{"compound": "Ni4Cu2Be3Si3", "space_group": "P-3m1", "method": "DFT (r2SCAN)", "formation energy [eV/atom]": -0.35}
{"compound": "Ga5HfN7Zn", "space_group": "P1, no. 1", "system": "(1-32) face", "method": "DFT (r2SCAN)", "surface energy [J/m2]": 1.87}
{"compound": "AgIrSm2", "space_group": "P2_1/m, no. 11", "method": "DFT-PBEsol", "bulk modulus [GPa]": 75}
{"compound": "Ag6Ba12Na", "space_group": "Im-3, no. 204", "method": "DFT (r2SCAN)", "formation energy [eV/atom]": -0.17}
{"compound": "Ge2RaSeSi2Sr2", "space_group": "I4cm, no. 108", "method": "r²SCAN+rVV10", "formation energy [eV/atom]": -0.93}
{"compound": "lithium antimonate (LiSbO3)", "space_group": "Pnna, no. 52", "system": "(101) face", "method": "DFT (r2SCAN)", "surface energy [J/m2]": 1.36}
{"compound": "SrThSb", "space_group": "P4/nmm", "method": "r²SCAN+rVV10", "magnetic moment [μB/atom]": 0.00}
{"compound": "AlKLa2Se5", "space_group": "I4/mcm, no. 140", "method": "r²SCANh", "formation energy [eV/atom]": -1.91}
{"compound": "GaSi3Zr2", "space_group": "Amm2, no. 38", "system": "(013) face", "method": "DFT (r2SCAN)", "surface energy [J/m2]": 1.70}
{"compound": "HgO6Ta2", "space_group": "Pbcn, no. 60", "method": "DFT (r2SCAN)", "magnetic moment [μB/atom]": 0.00}
{"compound": "Cu3Hf5In3Pt2Sn2", "space_group": "Cm, no. 8", "method": "r²SCAN+rVV10", "volume [Å³/atom]": 20.1}
{"compound": "Mn16Ni47B", "space_group": "I4/mmm", "method": "DFT (r2SCAN)", "volume [Å³/atom]": 11.1}
{"compound": "Na2Ni7O14", "space_group": "R-3", "method": "r²SCAN+U", "shear modulus [GPa]": 35, "Young's modulus [GPa]": 91}
{"compound": "CuSe4Tl2V", "space_group": "Fddd, no. 70", "system": "(021) face", "method": "r²SCAN+rVV10", "surface energy [J/m2]": 0.28}
{"compound": "CsHf3In8Sc9Se24", "space_group": "R-3m, no. 166", "method": "r²SCAN+rVV10", "bulk modulus [GPa]": 29}
{"compound": "N8Sc4WZr3", "space_group": "R-3m, no. 166", "method": "DFT (r2SCAN)", "formation energy [eV/atom]": -1.86}